First-principles data

According to DD-RSH-CAM, a boron interstitial defect (B_{i}) in cristobalite-like germanium diselenide (I-42d, No. 122) has a distance from the B atom to its nearest neighbour, Se (charge +3) of 2.14 Å, a distance from the B atom to its nearest neighbour, Se (charge 0) of 1.90 Å and a distance from the B atom to its nearest neighbour, Se (charge -1) of 1.90 Å.

According to DD-RSH-CAM, boron on the arsenic site (B_{As}) in arsenic selenide (C2/m, No. 12) (on the 4i site with 6 Se neighbours at a mean 2.69 Å) has a distance from the B atom to its nearest neighbour, Se (charge 0) of 2.05 Å, a displacement of the B atom from the lattice site (charge 0) of 0.83 Å, a distance from the B atom to its nearest neighbour, Se (charge -2) of 2.04 Å and a displacement of the B atom from the lattice site (charge -2) of 0.80 Å.

According to r2SCAN+rVV10, boron on the selenium site (B_{Se}) in hexagonal cadmium selenide has a distance from the B atom to its nearest neighbour, Se (charge +3) of 1.99 Å and a displacement of the B atom from the lattice site (charge +3) of 2.85 Å.

At the HSE06 level, a boron interstitial defect (B_{i}) in GeAsSe (Pnna, No. 52) shows a distance from the B atom to its nearest neighbour, Se (charge +3) of 2.08 Å and a distance from the B atom to its nearest neighbour, Ge (charge -1) of 2.08 Å.

According to DD-RSH-CAM, boron on the selenium site (B_{Se}) in alpha-germanium selenide (Pnma, No. 62) (remark: this charge state isn't settled) has a distance from the B atom to its nearest neighbour, Se (charge +3) of 1.98 Å, a displacement of the B atom from the lattice site (charge +3) of 1.56 Å, a distance from the B atom to its nearest neighbour, Ge (charge 0) of 2.12 Å, a displacement of the B atom from the lattice site (charge 0) of 1.12 Å, a distance from the B atom to its nearest neighbour, Ge (charge -2) of 2.10 Å and a displacement of the B atom from the lattice site (charge -2) of 0.31 Å.